We ran DD-RSH-CAM on C(Ba) in rhombohedral BaTiO₃ (remark: not converged with the cell's size) and found that its PL band width W(300 K) for hole capture by the +1 state is 0.77 eV.
When an In atom (bonded to 5 O; 2.04 Å from the defect) at an O vacancy (charge +2; the missing O was bonded to 2 In and 2 Zn; nearest metals In at 2.0 Å, Zn at 2.4 Å, In at 2.7 Å, Zn at 2.8 Å and In at 3.4 Å) in amorphous oxide with a metal composition of In:Ga:Zn = 4:1:1 is calculated with r2SCAN (remark: such values missed their lab check, which had only other elements; a learned potential made the glass; includes a lasting rearrangement of the glass; the sign means little, as η is near 1), the indium-115 quadrupolar coupling C_Q is 294 MHz and the EFG asymmetry parameter η is 0.94.
We ran r2SCAN on an Mo atom inserted into amorphous Ta₂O₅ (q = 0 e, averaged over the simulation cells) (remark: not checked against measurements; a learned potential made the glass; charge or spin leaves the guest in some cells; a saddle is unconfirmed; an electronic state is unsure) and found that its migration barrier over 10 Å from the lowest-energy site is 2.08 eV.
When SiCl₂ adsorbed on a bare NiSi(010) slab, Pnma convention with the shortest lattice constant along b (coverage 0.89 per nm², reacted: split into SiCl (on Ni and Si) and Cl (on Si), 1 Si-Cl bond opened) is calculated with r2SCAN+rVV10 (remark: not checked against measurements; the thin slab distorts; the surface is metastable, as it has a lower form; other products may be lower), the reaction energy for chemisorption from the gas, with reaction at the surface (negative = exothermic) is -3.53 eV.
When the 180° domain wall on (31-40) in wurtzite InN (an IDB* with a kink every 3½ cells, whose step moves those kinks, at -4% biaxial strain across the polar axis) is calculated with r2SCAN+rVV10 (remark: not checked against measurements; one structure has almost no gap; small changes of the gap are unreliable), the computed band-gap energy (of a single domain, on the supercell's k-mesh) is 0.00 eV, the computed band-gap energy (with the walls, on the supercell's k-mesh) is 0.01 eV, the ΔE_VBM relative to a single domain is 0.01 eV and the conduction band minimum relative to that of a single domain is 0.01 eV.
We ran HSE06 on r2SCAN geometries on an O atom (bonded to 1 In and 2 Ga; 2.69 Å from the defect) at an O vacancy (charge 0; the missing O was bonded to 2 Ga and 1 Zn; nearest metals Ga at 1.6 Å, Ga at 1.7 Å, Zn at 2.6 Å, Ga at 3.3 Å and Zn at 3.5 Å) in low-density a-InGaZnO₄ model with ρ = 5.24 g·cm⁻³ (remark: such values missed their lab check; a learned potential made the glass) and found that its electric quadrupole coupling constant C_Q of the O-17 nucleus is 6.23 MHz.
We ran PBEsol on the band of the umbrella of SiH3 bonded to Si (one mode per cell) at the reacting site after the step SiH2(g) + H* → SiH3* (at a surface Si atom at a step's edge; with very narrow terraces) on bilayer-stepped 4H-SiC(0001̄) surface covered with adsorbed hydrogen (simulation cell of 2.6 nm²) (remark: the product may have lower forms) and found that its harmonic vibrational frequency is 831 cm-1.
We ran HSE06 on r2SCAN+rVV10 geometries on an antipolar o-ZrO₂ (100) film (Pbca, freestanding, 5 cation layers thick) (indices defined for lattice constants 10.1, 5.3, 5.1 Å, nothing adsorbed) (remark: this method missed its lab check; it may have no barrier to the lower form; only metastable; the k-mesh can miss a band edge) and found that its ionisation potential from the bulk valence band maximum at the higher-vacuum-level face is 8.52 eV and its IP (bulk VBM, lower-vacuum-level side) is 8.42 eV.
We ran RPBE on Pd cluster with 6 atoms on Mo(110) (lowest total energy among the structures sampled, no cluster-surface reaction) (remark: the same calculation in r2SCAN+rVV10 missed its lab check; this method wrongly makes the bulk metal magnetic) and found that its energy per metal atom referenced to the bulk phase of the metal is -0.74 eV.
We ran r2SCAN ΔSCF on r2SCAN+rVV10 geometries on a C atom (in C3H7AlO; bonded to H, O and 2 C) of the adsorbed product of the step O-H* + O-AlMe(OiPr)* → (O)2Al(OiPr)* + CH4 (earlier: AlMe2(OiPr) monomer binds at O-H and loses Me as CH4) on amorphous SiO2 with 4.1 OH per nm² (coverage 0.69 per nm²) (remark: not checked against measurements; one small patch, and a learned potential made the glass; the surface is metastable, as it has a lower form; the product may have lower forms) and found that its chemical shift of the C 1s binding energy against C with H, O and 2 C neighbours in a free dimethylaluminium isopropoxide (DMAI) molecule is 0.59 eV, its initial-state part of the C 1s shift (relative to C bonded to H, O and 2 C in gaseous AlMe2(OiPr)) is 1.05 eV and its final-state (screening) part of the C 1s shift (relative to C bonded to H, O and 2 C in gaseous AlMe2(OiPr)) is -0.46 eV.
When the gas-phase reaction [Mo(OH)5]2 → 2 Mo(OH)5 is calculated with a collision-limit estimate on ωB97M(2)//PBE0-D3(BJ) (remark: not checked against measurements; a ground state's spin is unsure), the log10 of an upper bound on the high-pressure rate constant in s⁻¹ at 200 °C is 11.1 and the log10 of an upper bound on the high-pressure rate constant in s⁻¹ at 300 °C is 12.8.
We ran r2SCAN+rVV10 on one N2 molecule in hydrogenated amorphous carbon (a-C:H) with 36% H (modelled as C96H54) (at one cell's bottleneck, in a ring of 17 C atoms, centred 1.58 Å from the nearest atom of the undisturbed glass, closest contact N to H 2.01 Å) (remark: not checked against measurements; the glass is a bond-switching model; for the intact gas, which may also react with the glass) and found that its permeation activation energy EP (maximum along the most favorable pathway through the glass, measured from the free gas) is 1.99 eV, its diffusion energy barrier ΔE_diff (top of the easiest pathway through the glass, with the lowest-energy site as zero) is 2.12 eV and its zero-point vibrational energy correction to the permeation barrier height is 0.06 eV.
We ran PBEsol+SOC + Landauer transport on the fcc Au(111) / hcp Ru(0001) junction (listed from the bottom up, matched at 13:16 surface cells, strained by up to 1.4%, each crystal's close-packed rows turned from the last one's by 14°) (remark: the same calculation in r2SCAN missed its lab check; an idealized interface) and found that its specific resistance (resistance × area) is 1.32 fΩ m², its average reflection probability R for electrons incident from the lower Au side is 46.4 %, its mean probability of electron backscattering into the upper Ru for incidence from that side is 73.0 % and its ballistic Landauer conductance per unit area is 0.4539 ×10¹⁵ S/m².
When Mg on Al's site in wurtzite AlN (space group P63mc) (charge 0, spin 1/2, about C3v symmetry, nucleus: Al with 4 N at 1.84 to 1.91 Å, 3.78 Å from the atom with the most spin, mean of 6 alike) is calculated with HSE06 (remark: the isotropic part lacks core polarization), the smallest-magnitude principal component of A(²⁷Al) is -1.02 MHz, the principal ²⁷Al hyperfine coupling of second-largest magnitude is -1.84 MHz and the largest-magnitude principal value of the ²⁷Al hyperfine tensor is -1.89 MHz.
We ran binary-encounter-Bethe (BEB) theory on Hartree-Fock orbitals with an ωB97M-V threshold on gaseous Hacnac (name: 4-methylamino-3-penten-2-one) and found that its maximum of the total ionization cross section σ_ion(E) for electron collisions is 17.6 Å².
We ran PBEsol on diffusion of the N vacancy along the (10-11) twin boundary in WC-type TaN (remark: not checked against measurements) and found that its migration barrier along [12̄10] is 1.89 eV, its migration barrier along [101̄2̄] is 3.92 eV, its lowest-direction migration energy relative to bulk is -2.01 eV and its migration barrier in the easiest direction minus the bulk's, plus the segregation energy is -3.37 eV.
We ran rev-vdW-DF2 on dissociation of adsorbed Si₂H₆ into SiH₃SiH₂* and H* on Si-terminated t-WSi₂(112) (tetragonal) and found that its Si-H separation at the saddle point for the dissociating bond is 1.60 Å, its TS imaginary mode frequency with a frozen slab (absolute value) is 185 cm-1, its net adsorbate charge at the transition state from Bader analysis is -0.19 e and its ΔE_ZPE‡ for the forward reaction is -0.09 eV.
When polar orthorhombic (Pca21) HfO2 with uncompensated vacancies on 3.12% of the O sites (stress-free, Hf32O62 cell, uniform polarization reversal with the polar and spacer layers swapping roles) is calculated with r2SCAN (remark: the same calculation in r2SCAN+rVV10 missed its lab check; another path to the same state is lower; real films switch at far lower fields), the intrinsic Ec from the steepest slope of the path (forward) is 15.5 MV/cm and the intrinsic coercive field for backward switching, from the steepest slope of the energy path is 13.7 MV/cm.
We ran LDA on (Y, Ta) co-doped monoclinic Hf₀.₅Zr₀.₅O₂ (P21/c) with 6.25% Y and 6.25% Ta on the cation sites (zero external stress, random alloy modelled by one Hf₁₄Zr₁₄Y₂Ta₂O₆₄ SQS) (remark: not checked against measurements) and found that its ε∞ (mean) is 5.16.
We ran ωB97M-V/SMD//B3LYP-D4 on the Ge(OH)₃-NHGe(OH)₃ + OH⁻ reaction in water (Ge–N cleavage, cluster model of an oxidized Ge nitride surface) (associative attack at 1 molar etchant, with 3 more water molecules included explicitly) (remark: this method missed its lab check) and found that its electronic energy of the reactant complex relative to the isolated reactants is -98.7 kJ mol⁻¹, its electronic energy change from the isolated reactants to the first TS (germanium–oxygen bond formation and hydrogen transfer) is -73.7 kJ mol⁻¹, its electronic energy of intermediate 1 (adduct) referenced to the infinitely separated reactants is -110.9 kJ mol⁻¹, its electronic energy of TS2 (H transfer) relative to the separated reactants is -68.7 kJ mol⁻¹, its ΔEel(separated reactants → adduct IM2) is -114.0 kJ mol⁻¹ and its electronic energy of the third saddle point (H transfer) relative to the separated-reactant limit is -89.8 kJ mol⁻¹.
When single Zr atom on freestanding pristine hexagonal bilayer SiO₂ is calculated with rev-vdW-DF2 on r2SCAN+rVV10 geometries (remark: the same calculation in r2SCAN+rVV10 missed its lab check), the E_sheet + E_free atom − E_sheet+atom at the most stable site is 2.30 eV and the ETS (through-sheet penetration, free atom = 0) is 0.39 eV.
When an O atom (bonded to 2 Ga and 1 Zn; 2.52 Å from the defect) at an O vacancy holding one H (charge +1; as H on metal; the missing O was bonded to 1 In, 1 Ga and 2 Zn; nearest metals Ga at 1.9 Å, Zn at 2.0 Å, In at 2.5 Å, Zn at 2.6 Å and Zn at 3.3 Å) in amorphous oxide with a metal composition of In:Ga:Zn = 1:1:4 is calculated with r2SCAN (remark: such values missed their lab check; a learned potential made the glass), the electric quadrupole coupling constant C_Q of the O-17 nucleus is 4.39 MHz and the EFG asymmetry parameter η is 0.22.
We ran ωB97M-V//ωB97X-D3(BJ) on gaseous Mo(allyl)(CO)⁻ (triplet, anion of: (allyl)(carbonyl)molybdenum) (remark: the singlet is spin-contaminated, so the true gap is probably about twice this; a ground state's spin is unsure) and found that its singlet energy relative to the triplet (without ZPE) is 0.05 eV.
When the sixth transition state in the aqueous cleavage of the Si-N bond of Si(NH2)2F-NHSiH3 (a cluster model of silicon nitride) by acid hydrolysis with H3O⁺ (6 further explicit waters, etchant at 1 mol/L, associative path; at this point: 2 H transfers) is calculated with B3LYP-D4/C-PCM, the Si–N_LG distance (LG: leaving group) is 1.838 Å and the absolute value of the imaginary frequency is 616 cm-1.
When an In atom (bonded to 5 O; 3.12 Å from the defect) at interstitial H (charge -1; as H on metal; nearest metals In at 1.7 Å, In at 3.1 Å, In at 3.2 Å, Ga at 3.4 Å and Ga at 3.5 Å) in amorphous In-Ga-Zn oxide (In:Ga:Zn = 2:2:1) is calculated with LAK on r2SCAN geometries (remark: such values missed their lab check, which had only other elements; a learned potential made the glass; usually not the lowest form at this charge; includes a lasting rearrangement of the glass), the indium-115 quadrupolar coupling C_Q is -243 MHz.
We ran HSE06-D3(BJ)//r2SCAN+rVV10 on the reaction Cl* + H* → HCl(g) (recombinative desorption) at two neighbouring atoms of a step's edge (Ge-Cl and Ge-H) on otherwise H-passivated Si(001)-2×1 surface with non-rebonded SB steps (surface supercell of 4.73 nm²) (remark: r2SCAN+rVV10 missed its lab check on barriers; a spin crossing wasn't calculated; a state with two lone dangling bonds may have a lower, spin-polarized form; the saddle may be that of another motion) and found that its activation energy Ea is 2.22 eV and its reverse barrier from the adsorbed products is 0.08 eV.
We ran r2SCAN+rVV10 on non-polar orthorhombic (Pbcn) HfO2 with Al on 6.25% of the cation sites and compensating vacancies on 1.56% of the O sites (stress-free, one quasi-random Hf30Al2O63 cell) (remark: not checked against measurements) and found that its relative energy (polar Pca2_1 phase = 0) is 53.8 meV per formula unit.
We ran RPBE ΔSCF on r2SCAN+rVV10 geometries on a surface Ir atom (bonded to 9 Ir, and to N of the adsorbate; 1.2 Å below the adsorbate-free surface's top heavy atom) beside intact adsorbed benzotriazole on Ir(111)-(2×2) with 0.25 ML of O in fcc sites (at a coverage of 0.98/nm²) (remark: its lab check passed, but had no case like this) and found that its Ir 4f7/2 core-level binding energy relative to EF (calibrated against one experimental peak) is 60.63 eV and its Ir 4f7/2 core-level shift with respect to the substrate line is -0.18 eV.
We ran PBEsol on La,Al-codoped t-HfO₂ (P42/nmc) with 3.12% La and 3.12% Al on the cation sublattice and 1.56% of O sites vacant for charge compensation (zero external stress, random alloy modelled by one Hf₃₀LaAlO₆₃ SQS) (remark: not checked against measurements; the tetragonal cell is distorted, and is tetragonal only on average) and found that its computed band-gap energy (counting any defect levels) is 4.21 eV.
When one Ru atom on free-standing monolayer 1H-MoSe2 with O in place of one Se of the upper face (where it lands from above, in a periodic sheet of 81 atoms) is calculated with HSE06+rVV10 on r2SCAN+rVV10 geometries, the E_HOMO vs. vacuum level on the side with the atom is -5.24 eV and the LUMO level, with the atom-side vacuum level as zero is -3.80 eV.
We ran r2SCAN+rVV10 on polar orthorhombic HfO₂ with Ce substituting for 6.25% of the cations (epitaxially strained to the (001) plane of the polar phase at 0% biaxial strain, in its own lowest-energy orientation, single Hf₃₀Ce₂O₆₄ SQS) and found that its Ce effective coordination number is 6.7, its mean bond length around Ce is 2.261 Å, its Hf effective coordination number is 6.8, its mean bond length around Hf is 2.134 Å, its O effective coordination number is 3.4 and its mean bond length around O is 2.138 Å.
When an O atom (in HO4Ru; bonded to Ru, and to 3 Ru of the surface) of reacted RuO4 (turned into HO4Ru (with H from the slab, on Ru)) on Ru(0001), with a full layer of H in fcc hollows (coverage 0.99 per nm²) is calculated with RPBE ΔSCF on r2SCAN+rVV10 geometries (remark: its lab check passed, but had no case like this; other products may be lower), the O 1s core-level binding energy relative to EF (calibrated against one experimental peak) is 530.83 eV.